DFT results

| Compound | Symmetry | System | Theory | Substitution energy [eV] |
|---|---|---|---|---|
| L10 NiFe | P4/mmm | Pb substituting for Fe, 1 in 16 | MACE-MPA-0 (machine-learned potential) | 1.7 |